Simulation summary

| Compound | Symmetry | Functional | Result |
|---|---|---|---|
| KZn₄P₃O₁₂ | No. 56 | r2SCAN meta-GGA | mean Bader charge (K) 0.89 e; mean Bader charge (Zn) 1.40 e; mean Bader charge (P) 3.88 e; mean Bader charge (O) -1.51 e |
| BiEuCa₂Na₃Sb₂ | No. 38 | r2SCAN+rVV10 | mean Bader charge (Na) 0.77 e; mean Bader charge (Ca) 1.41 e; mean Bader charge (Eu) 1.25 e; mean Bader charge (Bi) -2.12 e; mean Bader charge (Sb) -2.12 e |
| W₂CuLaO₈ | No. 2 | r2SCAN meta-GGA | mean Bader charge (La) 2.30 e; mean Bader charge (Cu) 0.82 e; mean Bader charge (W) 3.05 e; mean Bader charge (O) -1.15 e |
| InPb₂CsCl₈ | No. 2 | r2SCAN+rVV10 | mean Bader charge (Cs) 0.88 e; mean Bader charge (Pb) 1.35 e; mean Bader charge (In) 1.73 e; mean Bader charge (Cl) -0.66 e |
| SnIn₄LaS₈ | No. 160 | r2SCAN+rVV10 | mean Bader charge (La) 1.99 e; mean Bader charge (In) 1.32 e; mean Bader charge (Sn) 1.04 e; mean Bader charge (S) -1.04 e |
| CoLaSb₂ | No. 129 | r2SCAN meta-GGA | mean Bader charge (La) 1.51 e; mean Bader charge (Co) -0.19 e; mean Bader charge (Sb) -0.66 e |
| Rh₃AlSr₈O₁₆ | No. 121 | r2SCAN meta-GGA | mean Bader charge (Sr) 1.59 e; mean Bader charge (Al) 2.59 e; mean Bader charge (Rh) 1.65 e; mean Bader charge (O) -1.27 e |
| Au₆Cu₆Ca | No. 71 | r2SCAN meta-GGA | mean Bader charge (Ca) 1.46 e; mean Bader charge (Cu) 0.21 e; mean Bader charge (Au) -0.45 e |
| WOTe₇Cl₅ | No. 54 | r2SCAN+rVV10 | mean Bader charge (W) 2.50 e; mean Bader charge (O) -1.02 e; mean Bader charge (Te) 0.21 e; mean Bader charge (Cl) -0.59 e |
| Sn₂CrBaF₈ | No. 2 | r2SCAN+U+rVV10 | mean Bader charge (Ba) 1.75 e; mean Bader charge (Cr) 1.53 e; mean Bader charge (Sn) 1.59 e; mean Bader charge (F) -0.81 e |
| AuPd₂ZnO₆ | No. 65 | r2SCAN meta-GGA | mean Bader charge (Zn) 1.38 e; mean Bader charge (Pd) 1.40 e; mean Bader charge (Au) 1.18 e; mean Bader charge (O) -0.89 e |
| Sn₄Zn₄Y₃ | No. 71 | r2SCAN meta-GGA | mean Bader charge (Y) 1.60 e; mean Bader charge (Zn) -0.27 e; mean Bader charge (Sn) -0.93 e |